{"formula": "CH3CH(ads) → CH3(ads) + CH(ads) on Mo5Si3(110) with Si termination", "xc": "r²SCAN+rVV10//rev-vdW-DF2", "remark": "the same calculation in rev-vdW-DF2 missed its lab check", "forward activation barrier from the adsorbed reactant [eV]": 1.79}
{"formula": "HBr adsorbed on hydroxylated β-Ga2O3(010) with 5.8 terminal OH and 5.8 bridging OH per nm²", "case": "coverage 0.73 per nm², intact", "xc": "r²SCAN+rVV10", "remark": "at best metastable, as a reacted form is lower in r2SCAN+rVV10", "Bader charge on the adsorbate (net, positive for electron loss) [e]": 0.02, "ΔE_vac on adsorption [eV]": 0.10}
{"formula": "surface reaction cyclo[CH2CH2CH2CH2CH](ads) → cyclo[CH2CH2CH2CHCH](ads) + H(ads) on Co(0001)", "xc": "RPBE//rev-vdW-DF2", "remark": "not checked against measurements", "ΔEr (each adsorbed species calculated separately) [eV]": -0.30}
{"formula": "(Be, H) co-doped anatase TiO2 (1 Be_Ti + 2 H_i in 16 f.u.)", "case": "lowest arrangement found, stress-free, space group P1, the ideal anatase cell's axes a ≤ b", "xc": "PBEsol on r²SCAN+rVV10 geometries", "remark": "not checked against measurements", "mean Born effective charge Z*aa of O [e]": -3.11, "⟨Z*bb⟩ of O [e]": -3.14, "mean O Born charge Z* parallel to the c axis [e]": -2.69, "mean Born effective charge Z*aa of H [e]": 0.86, "⟨Z*bb⟩ of H [e]": 0.77, "mean H Born charge Z* parallel to the c axis [e]": 0.54}
{"formula": "Ti2AlN", "sg": "P6_3/mmc", "case": "Co diffusing by the vacancy mechanism, on Al's site, paired with a vacancy of Al", "xc": "PBEsol on r²SCAN geometries", "magnetic moment of Co in the lowest-energy state [μ_B]": 0.72}
{"formula": "breaking of the Si-N bond in a cluster model of SiCN, Si(NH2)3-N(CH3)2, on reaction with H3PO4 in the aqueous phase", "case": "3 further explicit waters, etchant at 1 mol/L, an alternative to the lowest path found, associative path", "xc": "ωB97M-V/C-PCM//B3LYP-D4", "remark": "this method missed its lab check; ωB97M-V's Si-N barriers are far below those from measured etch rates", "Gibbs free energy of activation ΔG‡ at 25 °C for the greatest climb from the reactants or any previously reached minimum [kJ/mol]": 63.5}
{"formula": "second transition state in the aqueous cleavage of the Si-O bond of SiH(OH)2-OSiH3 (a cluster model of hydrogen silsesquioxane) by water", "case": "3 further explicit waters, in pure water, associative path; at this point: Si-O breaks and H transfer", "xc": "ωB97M-V/SMD//B3LYP-D4", "WBI of the Si–O bond to the leaving group": 0.41, "IAO partial charge of the central Si [e]": 1.64, "partial charge on the leaving oxygen from intrinsic atomic orbital analysis [e]": -0.92}
{"formula": "Ru vacancy migration along the Σ3 [1-10](111) symmetric tilt GB of RuAl (CsCl structure)", "xc": "DFT-PBEsol", "remark": "not checked against measurements", "diffusion barrier along [1-10] [eV]": 2.17, "diffusion barrier along [11-2] [eV]": 2.17, "minimum migration barrier over directions, relative to the bulk value [eV]": -0.02, "migration barrier in the easiest direction minus the bulk's, plus the segregation energy [eV]": -0.80}
{"formula": "gaseous SiF3(OH)", "case": "name: trifluoro(hydroxy)silane", "xc": "binary-encounter-Bethe (BEB) theory on Hartree-Fock orbitals with an ωB97M-V threshold", "remark": "not checked against measurements", "electron-impact ionization rate constant (Maxwellian EEDF, Te = 2 eV) [m³/s]": 1.1e-17, "electron-impact ionization rate constant (Maxwellian EEDF, Te = 3 eV) [m³/s]": 1.9e-16, "electron-impact ionization rate constant (Maxwellian EEDF, Te = 5 eV) [m³/s]": 2.5e-15, "electron-impact ionization rate constant (Maxwellian EEDF, Te = 10 eV) [m³/s]": 2.3e-14}
{"formula": "Cu_i in amorphous AlN", "case": "Fermi level at mid-gap", "xc": "r²SCAN+rVV10 on r²SCAN geometries", "remark": "not checked against measurements; a learned potential made the glass", "energetically favoured charge state [e]": 1}
{"formula": "GaN(10-10) with full NH2 coverage of the surface Ga sites and full H coverage of the surface N sites (one per site)", "case": "reaction N-H* + GaMe3 → N-GaMe2* + CH4 (first ligand exchange), 0.99 nm² cell", "xc": "r²SCAN+rVV10", "Bader charge of the reacting Ga atom at the transition state [e]": 1.45, "Bader charge of the reacting C atom at the transition state [e]": -0.46}
{"formula": "the gas-phase reaction GeCl3(SH) → GeCl3 + SH", "xc": "ωB97M-V//PBE0-D3(BJ)", "remark": "not checked against measurements", "BDE at 298 K [kJ/mol]": 302.3, "Gibbs free energy change of the reaction at 298 K and 1 bar [kJ/mol]": 258, "Gibbs free energy change of the reaction at 500 K and 1 bar [kJ/mol]": 227, "Gibbs free energy change of the reaction at 700 K and 1 bar [kJ/mol]": 197}
{"formula": "amorphous indium-zinc oxide (1:3 In:Zn)", "case": "Zn atom (bonded to 4 O at 1.87 to 2.03 Å), defect-free, quenched sample 3", "xc": "DFT-r2SCAN", "remark": "such values missed their lab check; a learned potential made the glass; the sign means little, as η is near 1", "QCC C_Q for Zn-67 [MHz]": -25.0, "η (EFG)": 0.92}
{"formula": "pristine Cu(111)", "case": "reaction Ru(tmm)(CO)3 → Ru(tmm)(CO)2* + CO* (Ru(tmm)(CO)3 = tricarbonyl(trimethylenemethane)ruthenium) at a full inhibitor layer of butylamine (bound by BuNH2 → C4H10N* + ½ H2; 6.1 per nm²), less one molecule per cell,, 1.48 nm² cell, gas at 10 Pa", "xc": "transition-state theory on rev-vdW-DF2//r²SCAN+rVV10", "remark": "not checked against measurements; an unconfirmed saddle; with estimated vibrations", "Arrhenius activation energy of the reaction from the adsorbed state at 250 °C [eV]": 3.01, "log10 of the first-order rate constant for reaction of the adsorbed species, in s⁻¹, at 250 °C": -15.9, "log10 of the rate constant of the reverse reaction in s⁻¹ at 250 °C": 12.2, "log10 of the one-way (forward) rate per site in s⁻¹ at 250 °C, with no reverse reaction": -26.2}
{"formula": "HF2⁻-mediated Sn–O bond scission in the SnO2 model cluster Sn(OH)3-OSn(OH)3 in water", "case": "no further explicit waters, etchant at 1 mol/L, a path on which the metal first binds the new group", "xc": "ωB97M-V/C-PCM//B3LYP-D4", "remark": "this method missed its lab check; includes the metal's uptake of water; the metal may hold too few waters; with so few waters the separated reactants lie too high, so the etchant seems too reactive; forms with a further bridge, which can be much lower, were left out", "ΔG of the reactant complex vs. separated reactants (25 °C) [kJ/mol]": -16.8, "ΔG‡(TS1) vs. separated reactants (Sn–F formation + H transfer, 25 °C) [kJ/mol]": -14.6, "Gibbs free energy change from the separated reactants to the bond-intact intermediate bearing a new non-water ligand on the metal center at 25 °C [kJ/mol]": -69.3, "free energy of the second transition state (Sn–O bond breaking and hydrogen transfer) with respect to the isolated reactants at 25 °C [kJ/mol]": 10.4, "Gibbs free energy change from the separated reactants to the product complex at 25 °C [kJ/mol]": -83.5}
{"formula": "B migration toward the Al/Ni-terminated (110) face of NiAl from just beneath it", "case": "1.4 B atoms/nm², from its most stable site up to 2.15 Å deep to that on the surface", "xc": "BEEF-vdW on rescaled rev-vdW-DF2 geometries", "remark": "not checked against measurements", "zero-point-exclusive overall barrier height [eV]": 0.13}
{"formula": "α-quartz SiO2", "sg": "P3_221", "case": "F substitutional on O neighboring a F substitutional on O, charge +1, spin 1/2, about C1 symmetry, nucleus: F with 1 Si at 1.59 Å, part of the defect, 2.68 Å from the atom with the most spin", "xc": "DFT-HSE06", "remark": "this charge is never the stable one; in a test radical the isotropic part was over 25% off the all-electron value", "smallest-magnitude ¹⁹F HFC tensor principal component [MHz]": 321, "intermediate-magnitude principal value of the ¹⁹F hyperfine tensor [MHz]": 323, "principal fluorine-19 hyperfine coupling of greatest magnitude [MHz]": 836, "core-polarization contribution to the isotropic ¹⁹F hyperfine constant [MHz]": -110}
{"formula": "3-atom Cu nanocluster on Ru(0001) with O occupying 25% of the hcp hollows in a (2×2) superstructure", "case": "lowest flat-lying form", "xc": "r²SCAN+rVV10", "remark": "the slab's magnetism may be an artefact", "shortest intracluster Cu–Cu distance [angstrom]": 2.36, "shortest distance to a surface O atom [angstrom]": 1.96, "net Bader charge of the cluster [e]": 0.85, "cluster net spin magnetic moment from Hirshfeld analysis [μ_B]": 0.0, "cluster adhesion energy referenced to the unrelaxed gas-phase cluster in its supported shape (positive means bound) [eV]": 6.73}
{"formula": "SiH3SiH2* → SiH3* + SiH2* on Si-terminated PtSi(011) (lattice parameters b < a < c)", "xc": "optB88-vdW//rev-vdW-DF2", "remark": "not checked against measurements", "ΔEr (each adsorbed species calculated separately) [eV]": -0.37}
{"formula": "Si3N4(0001) (β phase, NH2: 6.0 nm⁻², NH: 6.0 nm⁻²)", "case": "F atom (bonded to Hf; one of 2 alike) of intact adsorbed HfF4, coverage 0.67 per nm²", "xc": "r²SCAN ΔSCF on r²SCAN+rVV10 geometries", "remark": "not checked against measurements", "F 1s core-level shift (CLS) from the line of F bound to Hf in gas-phase HfF4 [eV]": -2.97, "initial-state contribution to the F 1s core-level shift relative to F bonded to Hf in gas-phase HfF4 [eV]": -1.91, "screening term in ΔEB(F 1s) relative to Hf-bound F in HfF4(g) [eV]": -1.06}
{"formula": "surface-bound SiH4 on silicon-terminated tetragonal WSi2(112)", "xc": "rev-vdW-DF2", "remark": "this method missed its lab check on binding energies", "harmonic-oscillator adsorption free energy at 10 Pa, 200 °C [eV]": 0.69, "harmonic-oscillator adsorption free energy at 10 Pa, 300 °C [eV]": 0.86, "harmonic-oscillator adsorption free energy at 10 Pa, 400 °C [eV]": 1.03}
{"formula": "LaOs4B4", "sg": "P4_2/n", "case": "r2SCAN structure", "xc": "r²SCAN + SOC + Boltzmann transport with a constant mean free path", "remark": "the same calculation in r2SCAN missed its lab check", "ordinary low-field Hall coefficient RH for B ∥ a at 295 K (negative for electrons) [×10⁻¹⁰ m³/C]": 3.74, "ordinary part of the weak-field Hall coefficient at 295 K for H//c (RH < 0 if electron-like) [×10⁻¹⁰ m³/C]": -0.635, "295 K ordinary Hall coeff. (low field, avg. over directions, − for electrons, + for holes) [×10⁻¹⁰ m³/C]": 2.29}
{"formula": "single Cu interstitial in amorphous SiOₓ, x = 1.5", "case": "charge 0, mean over cells' lowest sites", "xc": "DFT-r2SCAN", "remark": "not checked against measurements; the glass is a bond-switching model; the glass settled further in some cells", "solution energy referenced to bulk Cu [eV]": 2.39, "E_sol vs. isolated Cu atom [eV]": -1.51}
{"formula": "polar Pca2₁ Hf0.5Zr0.5O2 with anion-site N at 9.38% and charge-compensating O vacancies at 4.69% of the O sites", "case": "stress-free, one quasi-random Hf16Zr16O55N6 cell, single domain, axis 1 the long one and 3 along the polarization as counted from fluorite", "xc": "DFT-PBEsol", "remark": "not checked against measurements; a more distorted form of the stress-free polar phase is lower", "e33 [C m⁻²]": -0.78, "e31 [C m⁻²]": -0.28, "e32 [C m⁻²]": -0.90, "e15 [C m⁻²]": 0.03, "e24 [C m⁻²]": 0.63}
{"formula": "hydroxylated monoclinic HfO2(001), with 7.6 bridging OH per nm², after replacing 1.9 OH per nm² by Cl", "case": "1.05 nm² cell", "xc": "rev-vdW-DF2//r²SCAN+rVV10", "surface-modification-induced change in vacuum level relative to the electrostatic potential at the slab center [eV]": 0.22}
{"formula": "amorphous oxide with a metal composition of In:Ga:Zn = 4:1:1", "case": "Zn atom (neighbours O at 1.89, 1.99 and 2.11 Å; H at 1.66 Å; nearest metal Ga at 2.74 Å; 1.66 Å from the defect) at interstitial H (charge -1; as H on metal; nearest metals Zn at 1.7 Å, In at 2.1 Å, Ga at 2.2 Å, In at 3.2 Å and In at 3.7 Å)", "xc": "LAK on r²SCAN geometries", "remark": "such values missed their lab check; a learned potential made the glass; usually not the lowest form at this charge; includes a lasting rearrangement of the glass", "QCC C_Q for Zn-67 [MHz]": 32.1, "η (EFG)": 0.77}
{"formula": "gas-phase ion-pair formation e⁻ + SnCl3(NHMe) → SnCl3⁻ + NHMe⁺ (rearranged) + e⁻", "xc": "B2GP-PLYP-D3(BJ)//ωB97X-D3(BJ)", "remark": "not checked against measurements", "thermodynamic threshold energy at 0 K [eV]": 4.57}
{"formula": "dissociative electron attachment to gas-phase NbF5(CO) yielding NbF4(CO)⁻ + F", "xc": "ωB97M-V//ωB97X-D3(BJ)", "remark": "not checked against measurements", "thermodynamic threshold energy at 0 K [eV]": 3.12}
{"formula": "InF3 (01-12)", "case": "reaction In* + F* + CH4(g) → In(CH3)* + HF(g) at a top In atom (originally bonded to 6 F), 1.17 nm² cell", "xc": "RPBE//r²SCAN+rVV10", "remark": "not checked against measurements", "reaction energy for uptake of the ligand [eV]": 1.42}
{"formula": "the gas-phase dissociative electron attachment e⁻ + SbH2Cl → SbHCl + H⁻", "xc": "PBE0-D3(BJ)//ωB97X-D3(BJ)", "remark": "not checked against measurements", "thermodynamic threshold energy at 0 K [eV]": 2.02}
{"formula": "fluorinated monoclinic ZrO2(-111), with 18.0 F per nm²", "case": "etch step *ZrF5 + HCl(g) → *ZrF5-Cl + H (on 1 O) (HCl splitting its H-Cl bond), 1.33 nm² cell", "xc": "r²SCAN+rVV10", "remark": "not checked against measurements; the surface is metastable, as it has a lower form", "reactant adsorption energy (negative if bound) [eV]": -0.38}
{"formula": "H3PO4-mediated Ga–O bond scission in [Ga(OH)3–OSi(OH)3]⁻ (Ga silicate cluster model) in water", "case": "3 further explicit waters, etchant at 1 mol/L, a path on which the metal first binds the new group", "xc": "LC-ωPBE-D3(BJ)/SMD//B3LYP-D4", "remark": "this method missed its lab check; the change with temperature is unreliable; the metal has fewer neighbors than in many solids, so may react far more easily than its film; the metal may hold too few waters; ωB97M-V's barriers on metals are below measured ones; forms with a further bridge, which can be much lower, were left out", "common logarithm of the transition-state theory (TST) rate per bond per second in 1 molar etchant at 80 °C": 8.2, "common logarithm of the transition-state theory (TST) rate per bond per second in 1 molar etchant at 160 °C": 8.3}